Simulation summary

## gas-phase reaction GaMe2(Me-amd) → GaMe(Me-amd) + Me, Me-amd: N,N'-dimethylacetamidinato
a collision-limit estimate on CCSD(T)//PBE0-D3(BJ) results
remark: not checked against measurements
log10 of an upper bound on the high-pressure rate constant in s⁻¹ (200 °C): -17.5
log10 of an upper bound on the high-pressure rate constant in s⁻¹ (300 °C): -11.2
log10 of an upper bound on the high-pressure rate constant in s⁻¹ (400 °C): -6.8

## NiHg4 (Im-3m), r2SCAN-optimized geometry
r2SCAN+SOC results
mean Fermi velocity: 6.82 ×10⁵ m/s

## 5-atom Sb cluster on the bare m-HfO2(-111) surface, without surface reaction
r2SCAN+rVV10 results
remark: this method missed its lab check
energy of the heaped or upright form less the flat-lying form: -0.12 eV

## bare silicon (001) wafer surface, 2×1 reconstructed, reaction H2O(g) → OH* + H* (dissociative adsorption) at neighbouring atoms of two dimers in one row (bare Si and bare Si), 2.36 nm² supercell
rev-vdW-DF2//r2SCAN+rVV10 results
remark: not checked against measurements
adsorption energy before reaction (negative if bound): -0.79 eV

## amorphous indium gallium oxide with an atomic In:Ga ratio of 2:1, O atom (neighbours Ga at 1.86 Å (which has 3 O), In at 2.09 Å (6 O), In at 2.29 Å (5 O), In at 2.37 Å (6 O); 2.78 Å from the defect) at an O vacancy (charge +1; the missing O was bonded to 1 In and 2 Ga; nearest metals Ga at 1.8 Å, Ga at 2.1 Å, In at 2.3 Å, In at 3.1 Å and In at 3.5 Å)
HSE06 on r2SCAN geometries results
remark: a learned potential made the glass; it may ionize in a larger cell; this form is never the stable one in HSE06
net s spin on the atom (in its PAW sphere): 0.006 electrons
net p spin on the atom (in its PAW sphere): 0.054 electrons

## the second transition state in the aqueous cleavage of the Si-H bond of SiH2(SiH3)-H (a cluster model of silicon) by OH⁻, 3 further explicit waters, etchant at 1 mol/L, associative path; at this point: Si-H breaks
ωB97M-V/SMD//B3LYP-D4 results
Si-H Wiberg bond order (bond to the leaving group): 0.16
intrinsic atomic orbital charge on the central Si: 0.80 e
intrinsic atomic orbital charge on the leaving H: -0.46 e

## a-InGaZnO4, O atom (bonded to 1 In, 1 Ga and 2 Zn; 2.65 Å from the defect) at an O vacancy (charge +2; the missing O was bonded to 1 In, 1 Ga and 2 Zn; nearest metals Zn at 1.9 Å, Ga at 2.4 Å, Zn at 2.5 Å, In at 2.6 Å and Ga at 3.4 Å)
HSE06 on r2SCAN geometries results
remark: such values missed their lab check; a learned potential made the glass; includes a lasting rearrangement of the glass; the sign means little, as η is near 1
quadrupole coupling C_Q of ¹⁷O: 3.33 MHz

## gaseous C9H27Ge3P (SMILES [CH3][Ge]([CH3])([CH3])[P]([Ge]([CH3])([CH3])[CH3])[Ge]([CH3])([CH3])[CH3]), from the crystal with space group P21/c, 4 formula units per primitive cell, hypothetical packing copied from the Si analogue
rev-vdW-DF2 results
dipole moment: 1.19 D
mean Ge-P bond length: 2.337 Å
mean Ge-C bond length: 1.971 Å

## antipolar Pbca-HfO2 with 6.25% of the host cations replaced by aluminum and 1.56% of the oxygen sites left vacant to compensate, polar-phase (001) in-plane lattice, ε∥ = 0%, this phase in its lowest-energy epitaxial orientation, single quasirandom Hf30Al2O63 supercell
LDA results
remark: not checked against measurements
shortest edge of the pseudocubic cell: 4.937 Å
middle edge of the pseudocubic cell: 4.959 Å
longest edge of the pseudocubic cell: 5.167 Å

## beta-gallium oxide, complex of Mg on the Ga site and H in an interstitial position, charge +1, spin 1/2, on the Ga site with 6 O at a mean 2.00 Å, about C1 symmetry, nucleus: O with 2 Ga at 1.92 to 2.11 Å and 1 Mg at 2.13 Å, with the most spin
r2SCAN on HSE06 geometries results
quadrupole coupling eQVzz/h of ¹⁷O: -11.2 MHz
net spin on the atom (in its Voronoi cell): 0.740 electrons

## reaction Ti(CH3CH(CH3)O)4* + H* → Ti(CH3CH(CH3)O)3* + CH3CH(CH3)OH* on Al-terminated Al3Ti(110)
optB88-vdW//rev-vdW-DF2 results
remark: the same calculation in rev-vdW-DF2 missed its lab check; the saddle is only one stage's, and another may be higher; DFT didn't follow the whole path
activation barrier from the separately adsorbed reactants: 1.98 eV

## a-In–Ga–Zn–O with cation ratio In:Ga:Zn = 3:1:2, In atom (bonded to 6 O at 2.10 to 2.43 Å), quenched structure 3, no defects
HSE06 on r2SCAN geometries results
remark: such values missed their lab check, which had only other elements; a learned potential made the glass; the sign means little, as η is near 1
quadrupole coupling C_Q of ¹¹⁵In: 216 MHz

## Ge(100)-(2×1), with one OH and one H on each dimer, and every OH on the same side of the row, band of the Ge-O stretch of OH bonded to Ge and Hf (one mode per cell) at the reacting site after the step O-H* + HfCl4 → O-HfCl3* + HCl, 1.3 nm² cell
PBEsol results
remark: the product may have lower forms
mean length of the stretching bonds: 1.915 Å

## p(2×1)-O/Mo(110) (0.5 ML, threefold hollow), O atom (in OH; bonded to H, and to 3 Mo of the surface) of the adsorbed product of the step H2O → OH* + H* (H2O dissociates at a bond to H), at a coverage of 0.89/nm²
RPBE ΔSCF on r2SCAN+rVV10 geometries results
remark: not checked against measurements; the product may have lower forms
core-level O 1s binding-energy shift (relative to O bonded to 2 H in gaseous H2O, after adding the adsorbate-free surface's work function): -2.90 eV

## O vacancy with added H near the amorphous HfO2/amorphous In2O3 interface, within non-crystalline In2O3, 0.6 Å from interface no. 1
HSE06 results
remark: one site in one model; a lower structure may be missing; the passivant doesn't stay bonded at the defect; includes a wider rearrangement of the stack; not checked against measurements
binding energy (positive if bound) relative to interstitial H 4.9 Å into the amorphous In2O3 (Fermi level at the VBM of amorphous In2O3): 0.50 eV
binding energy (positive if bound) relative to interstitial H 4.9 Å into the amorphous In2O3 (Fermi level at the CBM of amorphous In2O3): 0.50 eV

## WNiP (P-62m), r2SCAN-optimized geometry
r2SCAN + Boltzmann transport with a constant mean free path results
remark: this method missed its lab check
ordinary weak-field Hall coefficient at 295 K (negative if electron-like) (field along a): -4.77 ×10⁻¹⁰ m³/C
ordinary weak-field Hall coefficient at 295 K (negative if electron-like) (field along c): -4.93 ×10⁻¹⁰ m³/C
ordinary weak-field Hall coefficient at 295 K (negative if electron-like) (averaged over directions): -4.82 ×10⁻¹⁰ m³/C